SrSb2O4 (C2/m)
functional: r2SCAN+rVV10
exfoliation energy: 17.8 meV/Å²
exfoliation energy: 33 meV/atom
layer ionisation energy: 5.50 eV